The Na_Mg–Li_Mg complex in MgO (charge 0, spin 1, about C2v symmetry, nucleus: Na with 6 O at 2.20 to 2.27 Å, part of the defect, 2.27 Å from the atom with the most spin) was studied in HSE06 (remark: HSE06, which gave the structure, may spread the hole too far), where its e²qQ/h for ²³Na equals -2.94 MHz, its EFG asymmetry parameter η equals 0.61, its N↑ − N↓ in the atom's Voronoi cell equals 0.003 electrons, its net s-electron spin within the atom's projector augmented-wave sphere equals -0.001 electrons and its l = 1 component of the spin population in the atom's PAW sphere equals 0.001 electrons.